FeMn2Te3 [R32] by PBE => density of states within about 0.4 eV of the Fermi level 1.014 states/eV per atom, spin polarisation near the Fermi level -40.41 %, largest spin moment on one atom 3.606 μB
B6InSb7 [R3m] by PBE => density of states within about 0.4 eV of the Fermi level 0.197 states/eV per atom